ordered AlAs<sub>0.125</sub>P<sub>0.375</sub>Sb<sub>0.5</sub> [C2, no. 5] / HSE / formation energy per atom -0.5 eV per atom
HgMgTe2 [R3m] / revTPSS (remark: doubtful: it includes the strain energy of another functional's geometry) / formation energy per atom -0.5 eV per atom
ZrTaC [C2/m, no. 12] / SG4 (remark: doubtful: it includes the strain energy of another functional's geometry) / formation energy per atom -0.6 eV per atom
LuSc3H4O4Se4 [Cm] / r²SCAN / formation energy per atom -2.0 eV per atom
Sc<sub>8</sub>ZnCuSe<sub>2</sub>S<sub>4</sub> [C2/m, no. 12] / r²SCAN / formation energy per atom -1.5 eV per atom
Cd5S3Te2 [Imm2] / r²SCAN / formation energy per atom -0.7 eV per atom
Sr<sub>2</sub>AgGa [P4/mmm, no. 123] / PET-OMat-S (machine-learned potential) / formation energy per atom -0.3 eV per atom
CoTe<sub>2</sub> [C2/m, no. 12] / r²SCAN+rVV10 / formation energy per atom -0.2 eV per atom; vs lab value: CoTe2 (Pnnm): formation enthalpy -19.5 kcal/mol (measured at 603-723 K, corrected to 298 K with estimated heat capacity change, emf cell)
MgZn<sub>2</sub>V<sub>2</sub>O<sub>8</sub> [C2/m, no. 12] / r²SCAN / formation energy per atom -2.4 eV per atom
Hf<sub>2</sub>TiSe<sub>4</sub>Te<sub>2</sub> [Cm, no. 8] / r²SCAN+D3(BJ) / formation energy per atom -1.3 eV per atom
Al<sub>2</sub>Se<sub>2</sub>Te [I4<sub>1</sub>md, no. 109] / HSE / formation energy per atom -0.9 eV per atom
KGaH<sub>2</sub> [Cmcm, no. 63] / WC (remark: doubtful: it includes the strain energy of another functional's geometry) / formation energy per atom -0.2 eV per atom
W<sub>2</sub>AlGe<sub>3</sub> [Amm2, no. 38] / DFT-LDA (remark: doubtful: it includes the strain energy of another functional's geometry) / formation energy per atom -0.1 eV per atom
Hf<sub>5</sub>CN<sub>4</sub> [C2/m, no. 12] / r²SCAN / formation energy per atom -1.8 eV per atom
Au<sub>4</sub>Ag<sub>2</sub>Li<sub>3</sub> [C2/m, no. 12] / GGA-PBEsol / formation energy per atom -0.3 eV per atom
MnCo<sub>2</sub>NiPt<sub>4</sub> [Fmm2, no. 42] / GGA-PBEsol / formation energy per atom -0.1 eV per atom
WAlO4 [C2/m] / DFT-LDA (remark: doubtful: it includes the strain energy of another functional's geometry) / formation energy per atom -2.9 eV per atom
Ni<sub>2</sub>AuSn<sub>4</sub> [R-3m, no. 166] / r²SCAN / formation energy per atom -0.2 eV per atom
ordered BaPbTa<sub>0.5</sub>Nb<sub>1.5</sub>O<sub>6</sub> [I4mm, no. 107] / BEEF-vdW (remark: doubtful: it includes the strain energy of another functional's geometry) / formation energy per atom -2.5 eV per atom
TiNbRh6In4 [I4/mmm] / DFT-LDA (remark: doubtful: it includes the strain energy of another functional's geometry) / formation energy per atom -0.5 eV per atom
SrCa2Zn5Ga4 [C2] / DFT-LDA / formation energy per atom -0.4 eV per atom
Hf<sub>2</sub>C [R-3m, no. 166] / DFT-LDA (remark: doubtful: it includes the strain energy of another functional's geometry) / formation energy per atom -0.7 eV per atom
Pd<sub>8</sub>SnSb<sub>2</sub> [C2/m, no. 12] / GGA-PBEsol / formation energy per atom -0.5 eV per atom
Ba<sub>3</sub>Mg<sub>2</sub>As<sub>4</sub> [C2/m, no. 12] / PBEsol+D3(BJ) (remark: doubtful: it includes the strain energy of another functional's geometry) / formation energy per atom -1.0 eV per atom
ZrSn<sub>2</sub>Se<sub>6</sub> [P-31c, no. 163] / r²SCAN+rVV10 (remark: doubtful: it includes the strain energy of another functional's geometry) / formation energy per atom -0.7 eV per atom
scheelite-type YVO<sub>4</sub> / GGA-PBEsol / formation energy per atom -3.1 eV per atom
Y<sub>3</sub>AlN<sub>4</sub> [Pm-3m, no. 221] / AM05 (remark: doubtful: it includes the strain energy of another functional's geometry) / formation energy per atom -1.3 eV per atom
wurtzite AlAs [P63mc] / rSCAN (remark: doubtful: it includes the strain energy of another functional's geometry) / formation energy per atom -0.6 eV per atom; vs lab value: AlAs (zincblende, F-43m): formation enthalpy -116.3 kJ/mol, or -0.6027 eV/atom (300 K)
Ga2Te5 [C2/m] / rVV10 / formation energy per atom -0.2 eV per atom
Pb6S2TeSe3 [C2] / PET-MAD-S 1.6 (machine-learned potential) / formation energy per atom -0.6 eV per atom
Hf<sub>2</sub>Au<sub>3</sub> [P4/nmm, no. 129] / MACE-MPA-0 (machine-learned potential) / formation energy per atom -0.5 eV per atom
MgScRhZn [F-43m, no. 216] / GGA-PBEsol / formation energy per atom -0.5 eV per atom